HSE06 predicts that the (0001) surface of As2Te2S (R-3m) (ending in Te over As, from the bulk band edges) has a conduction band minimum below the vacuum level of 4.00 eV. r²SCAN+U+rVV10 predicts that the (013) surface of MnMoTeO6 (P21212) (ending in half a plane of O over half a plane of Te, O (out of MnO2), half a plane of O, Mo, half a plane of O, half a plane of O, half a plane of O, MnO (out of MnO2), half a plane of Te, MnO2, half a plane of O and Mo, from the bulk band edges) has a conduction band minimum below the vacuum level of 3.77 eV. r²SCAN+rVV10 gives an ordered GeTe₀.₇₅S₀.₂₅(010) slab (No. 13) (terminated by Te over Te and 2 Ge, from the bulk band edges) a conduction band minimum below the vacuum level of 4.04 eV. HSE06 gives a monoclinic Bi₄Ti₃O₁₂(010) slab (terminated by O over 3 O, from the bulk band edges) a conduction band minimum below the vacuum level of 3.30 eV. r2SCAN gives an AgBi₃O₆(110) slab (No. 10) (terminated by O over O and O, from the bulk band edges) a conduction band minimum below the vacuum level of 4.96 eV. r²SCAN+U predicts that a (010)-oriented surface of Na₂VO(P₂O₇) (No. 14) (terminated by O over Na, from the bulk band edges) has a conduction band minimum below the vacuum level of 3.26 eV. r²SCAN+U predicts that a (010)-oriented surface of NaCaMn₂(HPO₄)₂(PO₄) (No. 15) (terminated by Na over half a layer of H₄O₄ and 2 O, from the bulk band edges) has a conduction band minimum below the vacuum level of 1.40 eV. r2SCAN gives the (010) surface of BaNb2O6 (Pbam) (ending in half a plane of Ba over O, from the bulk band edges) a conduction band minimum below the vacuum level of 2.74 eV. r2SCAN gives a La₇GdO₁₂(101) slab (No. 24) (terminated by La₃GdO₆ over O, from the bulk band edges) a conduction band minimum below the vacuum level of 0.65 eV. r²SCAN+U predicts that the (001) surface of MgAlCrO4 (Imma) (ending in half a plane of Al2O4 over Mg, from the bulk band edges) has a conduction band minimum below the vacuum level of 3.76 eV. HSE06 predicts that a CaSn₂F₆(010) slab (No. 2) (terminated by F over SnF, from the bulk band edges) has a conduction band minimum below the vacuum level of 2.27 eV. r²SCAN+rVV10 predicts that an ordered Mg₀.₂₅Hg₀.₇₅Te(100) slab (No. 31) (terminated by Hg₂Te₂ over MgHgTe₂, from the bulk band edges) has a conduction band minimum below the vacuum level of 4.79 eV.